crystal; space group; case; theory; remark; result
ScNiCuGa; F-43m, no. 216; -; DFT (r2SCAN); -; "stiffness matrix element C11 171 GPa; stiffness matrix element C12 111 GPa; stiffness matrix element C44 49.6 GPa"
Eu2PdSi3; P6/mmm, no. 191; -; DFT (r2SCAN); -; "product of resistivity and electron mean free path along the least favourable axis 34.3 ×10⁻¹⁶ Ω m²; transport spin polarization -14 %"
Ag(O2)2F; C2/m, no. 12; -; r²SCAN+rVV10; -; stiffness matrix element C46 1.2 GPa
thallium gallium diselenide; I4/mcm, no. 140; -; r²SCAN+rVV10; -; "Se 4p orbital occupancy per atom 4.5; centre of gravity of the occupied Se 4p states with respect to the top of the valence band -2.42 eV"
DyCd2SbO6; R3, no. 146; -; r²SCAN shifted to the HSE06 gap; 4f levels left out; "direct absorption edge (α = 1 μm⁻¹) 4.10 eV; computed energy difference ΔE (absorption onset minus band gap) 0.63 eV; direct absorption edge (α = 10 μm⁻¹) 4.66 eV; α_dir(589 nm) 0.00 per μm; ideal PCE at 0.5 μm absorber thickness (direct transitions only) 0.2 %"
La3MnAl3Sn2; P-62m; 119Sn Mössbauer spectrum; DFT (r2SCAN); -; "Sn isomer shift δ (vs. CaSnO3 or SnO2) 1.92 mm/s; tin quadrupole splitting Δ 1.51 mm/s; EFG V_zz (Sn) -18.2 ×10²¹ V/m²; EFG asymmetry (Sn) 0.00"
silver selenide; P4/nmm, no. 129; -; r²SCAN+rVV10; -; "linear pressure coefficient of E_g -203 meV/GPa; computed dE_g/d ln V 6.39 eV; computed slope of the minimum direct gap vs. ln(V/V_0) 6.40 eV; B 31.5 GPa"
Zr8Cu3Ag; P4/mmm, no. 123; -; DFT (r2SCAN); -; "spectral width of the hyperbolic regime 0.00 eV; avg. Im ε_inter for λ from 800 to 2500 nm 41"
ThAu2Hg; Fm-3m, no. 225; -; DFT (r2SCAN); -; "ε_1 at 633 nm -8.0; imaginary dielectric function ε_2(633 nm) 6.5"
Ca2Ni2Ga; C2/c; -; DFT (r2SCAN); -; "ε_1 at 633 nm -6.2; imaginary dielectric function ε_2(633 nm) 17"
Ta3Nb2W3; Immm, no. 71; -; DFT (r2SCAN); -; "Fermi-level DOS projected onto Ta 5d orbitals (per eV per Ta atom) 0.88; Fermi-level DOS projected onto Nb 4d orbitals (per eV per Nb atom) 0.74; Fermi-level DOS projected onto W 5d orbitals (per eV per W atom) 0.55"
Cs2RbUS4; P2/m; -; r²SCAN+rVV10; -; U spin moment magnitude (with SOC) 1.07 μ_B